[r²SCAN+U] AgNiAuO4 (Imma): modulus of rigidity (G) = 26.4 GPa, Young's modulus = 74.4 GPa, ν = 0.41, volumetric mass density = 8.19 g/cm^3, bulk modulus (K) = 133 GPa, universal anisotropy factor A_U = 1.3
[r2SCAN meta-GGA] Ta₂V₄C₃S₃ (C2/c): maximum spin moment within an atomic sphere = 1.12 Bohr magnetons, altermagnetic stabilisation energy, min E_other − min E_AM = -33 meV per magnetic atom
[r2SCAN meta-GGA] YCr₂C₂ (Fddd): nearest-neighbour Cr–C distance = 1.95 Å, nearest-neighbour Y–C distance = 2.53 Å
[r²SCAN+rVV10] CsScP2Se3S4 (C2): zz component of the Cs electric-field-gradient tensor in its principal axis system = 5.59 ×10²¹ V/m², asymmetry parameter of the electric field gradient at Cs = 0.62, Cs quadrupolar coupling magnitude = 0.463 MHz, Cs NQR frequency ν_NQR (highest line) = 0.095 MHz, zz component of the Sc electric-field-gradient tensor in its principal axis system = -1.12 ×10²¹ V/m², asymmetry parameter of the electric field gradient at Sc = 0.51
[r²SCAN+rVV10] Rb₅AuBr₄ (I4/mmm): electron effective mass in the ab plane = 0.36 mₑ
[r2SCAN meta-GGA] Mg₆AuIn (P6̄m2): theoretical band gap E_g = 0.00 eV
[r2SCAN meta-GGA] FrBePO₄ (Pnma): avg. Bader charge (Fr) = 0.91 e, avg. Bader charge (Be) = 1.78 e, avg. Bader charge (P) = 3.91 e, avg. Bader charge (O) = -1.65 e
[r2SCAN meta-GGA] Mg₂ZrIn (P4/mmm): plasma energy = 4.09 eV, square root of the mean-square Fermi velocity = 5.38 ×10⁵ m/s, interconnect figure of merit ρλ = 17.8 ×10⁻¹⁶ Ω m², smallest principal plasma frequency = 4.06 eV, plasma frequency along the direction where it is highest = 4.10 eV, resistivity–mean free path product along the best axis = 16.6 ×10⁻¹⁶ Ω m²